Computed values

Q: What does DFT (LDA) give for Pt$_8$NiAg [P2/m, No. 10] (remark: doubtful: it includes the strain energy of another functional's geometry)?
A: The ΔH$_{mix}$ relative to Pt$_4$Ni (R-3m) and Pt$_4$Ag (R-3m) is 26.14 meV atom⁻¹.

Q: What does DFT-r2SCAN give for ordered Ba$_{0.5}$Sr$_{1.5}$Zn [P4mm, No. 99] (+2% [001] uniaxial strain)?
A: The a-axis lattice constant is 3.984 Å, the lattice parameter c is 14.89 Å, the density is 3.730 g/cm^3, the mean distance to the closest neighbouring atom is 3.390 Å, the minimum first-shell coordination distance d$_{min}$ of Sr is 3.356 Å and the longest Sr–X distance (X = first-shell neighbor) is 4.500 Å.

Task: estimate the DFT-HSE06 result for Cd$_3$SSe$_2$ [P3m1, No. 156].
Answer: mean atomic volume 27.8 Å³ per atom

Task: estimate the DFT-HSE06 result for SrMg$_2$H$_6$ [P4/mmm, No. 123] (under 12 GPa).
Answer: mean atomic volume 10.4 Å³ per atom

Task: estimate the DFT (LDA) result for TaWMo$_2$S$_8$ [P3m1, No. 156] ((0001) in-plane biaxial strain of +1%).
Answer: density of electronic states g(E) within roughly 0.4 eV on either side of the Fermi level 0.185 states/eV per atom

Measurements on SiO2 (I-42d) find a = 5.07, c = 7.17 Å (β-cristobalite). Measurements on SiO2 (hexagonal) find a density of 2650 kg/m³ (298 K).
Task: estimate the DFT-r2SCAN result for beta-cristobalite silica [I-42d, No. 122].
Answer: a-axis lattice constant 4.963 Å, lattice parameter c 7.325 Å, density 2.212 g/cm^3, mean distance to the closest neighbouring atom 1.613 Å, minimum first-shell coordination distance d$_{min}$ of O 1.613 Å and longest O–X distance (X = first-shell neighbor) 1.613 Å

Q: What does DFT-PBEsol give for Hg2Mg2STe2Se [Amm2] (remark: without LO-TO splitting)?
A: The highest-frequency Γ mode without LO–TO splitting is 314 cm⁻¹.

Q: What does r2SCAN+rVV10 give for BiSbSSe$_2$ [C2/m, No. 12]?
A: The mean atomic volume is 27.2 Å³ per atom.